Compound; Space group; Method; Plasma frequency [eV]; v_F,rms [×10⁵ m/s]; ρλ [×10⁻¹⁶ Ω m²]; ω_p,min [eV]; Largest principal plasma frequency [eV]; ρ × λ (best axis) [×10⁻¹⁶ Ω m²]
ZnHf2P; P21/m, no. 11; r2SCAN; 3.68; 4.34; 17.2; 2.33; 4.93; 9.88
Sn2IrLa6; P-62m, no. 189; r2SCAN; 1.29; 1.40; 46.1; 1.20; 1.46; 36.1
Bi2FeCe4; I4/mmm, no. 139; r²SCAN+rVV10; 2.28; 2.74; 29.3; 1.53; 2.58; 23.2
Nb2LaN3; Immm, no. 71; r2SCAN; 4.36; 4.92; 13.9; 3.33; 5.76; 8.47
PdNdAs; P63/mmc, no. 194; r2SCAN; 1.99; 3.35; 52.5; 1.20; 2.28; 41.6
Au2PdY; Pmmn, no. 59; r2SCAN; 4.93; 7.19; 15.7; 3.97; 5.45; 12.8
AlCuHf; Imm2, no. 44; r2SCAN; 4.08; 4.64; 14.1; 3.19; 4.77; 10.4
InPd9Sc2; P4/mmm, no. 123; r2SCAN; 3.85; 3.86; 15.1; 2.74; 4.30; 12.7
In2AgLa8; Immm, no. 71; r2SCAN; 2.36; 2.54; 24.1; 2.28; 2.49; 22.9
SnGaPd6; P4/mmm, no. 123; r2SCAN; 4.13; 3.74; 12.3; 4.07; 4.24; 11.4
CuMg14Sb; P-6m2, no. 187; r2SCAN; 4.44; 6.64; 17.5; 4.15; 4.97; 14.8
PdFe3Ti4; P4/mmm, no. 123; r2SCAN; 4.84; 4.46; 10.5; 4.78; 4.97; 9.50
Zr6FeSi2; P-62m; r2SCAN; 2.81; 2.46; 16.9; 2.24; 3.70; 10.4
Ga2Sr3GeSi; Imm2, no. 44; r2SCAN; 2.46; 4.81; 41.2; 0.99; 3.14; 24.3
RhY6Sb2; P-62m, no. 189; r²SCAN+rVV10; 1.98; 2.93; 40.2; 1.42; 2.79; 22.8
Au9Ag2Sb; P4/mmm, no. 123; r2SCAN; 5.73; 9.31; 14.7; 5.61; 5.79; 14.3